Simulation summary

Task: estimate the HSE06 on r²SCAN+rVV10 geometries result for AlN:Mg,Ge (25 and 25 cat%, respectively), layered hexagonal structure with the layers fixed flat (0 GPa, Al24Mg12Ge12N48 quasirandom supercell, single configuration) (remark: not checked against measurements).
Answer: highest filled level relative to the wurtzite phase's (aligned at the anions) 0.36 eV and lowest empty level relative to the wurtzite phase's (aligned at the anions) -0.46 eV

Task: estimate the HSE06 on r²SCAN+rVV10 geometries result for zinc blende AlN with Be on 8.33% of the cation sites and Ti on 8.33% of the cation sites (stress-free, one quasi-random Al40Be4Ti4N48 cell) (remark: not checked against measurements).
Answer: highest filled level relative to the wurtzite phase's (aligned at the anions) -0.07 eV and lowest empty level relative to the wurtzite phase's (aligned at the anions) 0.07 eV

Task: estimate the HSE06 on r²SCAN+rVV10 geometries result for zinc blende AlN co-doped with 8.33% Li and 16.7% Si on the cation sites (0 GPa, Al36Si8Li4N48 quasirandom supercell, single configuration) (remark: not checked against measurements).
Answer: highest filled level relative to the wurtzite phase's (aligned at the anions) 0.50 eV and lowest empty level relative to the wurtzite phase's (aligned at the anions) -1.35 eV

Task: estimate the HSE06 on r²SCAN+rVV10 geometries result for ZnO:Li,Al (25 and 25 cat%, respectively), layered hexagonal structure with the layers fixed flat (0 GPa, Zn24Li12Al12O48 quasirandom supercell, single configuration) (remark: not checked against measurements).
Answer: highest filled level relative to the wurtzite phase's (aligned at the anions) 0.31 eV and lowest empty level relative to the wurtzite phase's (aligned at the anions) 0.11 eV

Task: estimate the HSE06 on r²SCAN+rVV10 geometries result for zinc blende AlN with Mg on 4.17% of the cation sites and Ge on 4.17% of the cation sites (stress-free, one quasi-random Al44Mg2Ge2N48 cell) (remark: not checked against measurements).
Answer: highest filled level relative to the wurtzite phase's (aligned at the anions) 0.56 eV and lowest empty level relative to the wurtzite phase's (aligned at the anions) -0.99 eV